{"formula": "lithium metahafnate", "sg": "C2/c", "case": "interstitial oxygen (O_i)", "xc": "r2SCAN with HSE06 band edges", "transition level ε(1+/2+) measured from the VBM [eV]": 0.33, "transition level ε(1+/2+) measured down from the CBM [eV]": 5.69, "transition level ε(0/1+) measured from the VBM [eV]": 0.72, "transition level ε(0/1+) measured down from the CBM [eV]": 5.30, "transition level ε(2-/1-) measured from the VBM [eV]": 3.47, "transition level ε(2-/1-) measured down from the CBM [eV]": 2.55}
{"formula": "wurtzite GaN", "sg": "P63mc", "case": "Al on Ga's site next to Be on Ga's site", "xc": "HSE06", "transition level ε(1-/0) measured from the VBM [eV]": 0.43, "transition level ε(1-/0) measured down from the CBM [eV]": 2.77}
{"formula": "CuScSb2S5", "sg": "Cmc21", "case": "antimony antisite on the scandium site (Sb_Sc)", "xc": "r2SCAN+rVV10 with HSE06 band edges", "remark": "further charges may be stable", "transition level ε(0/2+) measured from the VBM [eV]": 0.31, "transition level ε(0/2+) measured down from the CBM [eV]": 1.27}
{"formula": "potassium orthostannate", "sg": "P-1", "case": "interstitial potassium (K_i)", "xc": "DD-RSH-CAM", "transition level ε(0/1+) measured from the VBM [eV]": 6.27, "transition level ε(0/1+) measured down from the CBM [eV]": 0.12}
{"formula": "SrTiN2", "sg": "P4/nmm", "case": "strontium-site lithium (Li_Sr)", "xc": "HSE06", "transition level ε(1-/0) measured from the VBM [eV]": 0.01, "transition level ε(1-/0) measured down from the CBM [eV]": 1.94}
{"formula": "rubidium niobate", "sg": "P4mm", "case": "niobium-site tungsten (W_Nb)", "xc": "HSE06", "transition level ε(0/1+) measured from the VBM [eV]": 3.05, "transition level ε(0/1+) measured down from the CBM [eV]": 0.01}
{"formula": "Sc2CF2", "sg": "P-3m1", "case": "interstitial carbon (C_i)", "xc": "HSE06", "transition level ε(3+/4+) measured from the VBM [eV]": 0.57, "transition level ε(3+/4+) measured down from the CBM [eV]": 1.29, "transition level ε(2+/3+) measured from the VBM [eV]": 0.77, "transition level ε(2+/3+) measured down from the CBM [eV]": 1.08, "transition level ε(1+/2+) measured from the VBM [eV]": 0.95, "transition level ε(1+/2+) measured down from the CBM [eV]": 0.91}
{"formula": "rubidium tetrachlorocadmate", "sg": "I4/mmm", "case": "hydrogen interstitial defect (H_i)", "xc": "DD-RSH-CAM", "transition level ε(1-/1+) measured from the VBM [eV]": 4.74, "transition level ε(1-/1+) measured down from the CBM [eV]": 2.24}